Computed values

| compound | space group | functional | remark | lowest zone-center optical phonon frequency (negative if imaginary) [cm-1] |
|---|---|---|---|---|
| monoclinic InGa3Se3S | #6 | rVV10 | - | 18.94 |
| monoclinic TiNiAl6 | #12 | DFT (PBEsol) | - | 55.19 |
| trigonal V3WAl2C2 | #156 | PET-OMAD-S (machine-learned potential) | - | 85.41 |
| Ti3Co2Cu | P-3m1 | SevenNet-l3i5 (machine-learned potential) | - | 56.35 |
| rhombohedral Ir3Co4 | #160 | DFT (PBEsol) | - | 56.18 |
| hexagonal TaNbInC | #187 | DFT (PBEsol) | - | 60.12 |
| monoclinic Ca4PBr5 | #12 | MACE-MPA-0 (machine-learned potential) | - | 44.34 |
| orthorhombic MgCdHgS3 | #44 | DFT (PBEsol) | - | 34.74 |
| orthorhombic Ti2AgAl3 | #65 | EAM (force field) | doubtful: it relaxed to a cell whose proportions differ from the given one's by over 8% | 98.92 |
| rhombohedral BiGaSnTe | #160 | DFT-LDA | - | 34.80 |
| orthorhombic CaCuBi | #62 | SevenNet-0 (machine-learned potential) | - | 35.67 |
| orthorhombic Pd6AuZn2 | #69 | DFT (PBEsol) | - | 85.30 |
| hexagonal BaPtZn | #187 | MACE-MPA-0 (machine-learned potential) | - | 66.31 |
| trigonal MnFe4Co | #156 | SevenNet-0 (machine-learned potential) | - | 38.87 |
| rhombohedral Ba3SrPt3 | #148 | DFT (PBEsol) | - | 42.09 |
| tetragonal Sc2IrAl | #123 | DFT (PBEsol) | - | 135.9 |